DFT results

P_Ni in a-Ni50Zr50, unweighted average over sites
functional: RPBE on r²SCAN geometries
remark: not checked against measurements; a learned potential made the glass; only 2 sites gave a value; sites were chosen for an easy hop of the host's atom
solute–vacancy binding energy for an adjacent Ni vacancy (positive = attraction): 0.17 eV
barrier to jump into a neighbouring Ni vacancy: 1.10 eV